Computed values

gas-phase reaction MoCp(allyl)(CO)2 → MoCp(CO)2 + allyl by ωB97M(2)//PBE0-D3(BJ) (remark: not checked against measurements; a ground state's spin is unsure) => enthalpy of bond dissociation at 298 K 361.9 kJ/mol
gas-phase reaction AlMeCl2(py) → AlMeCl2 + pyridine, py: pyridine by r²SCAN-D4//PBE0-D3(BJ) (remark: this method missed its lab check) => enthalpy of bond dissociation at 298 K 147.7 kJ/mol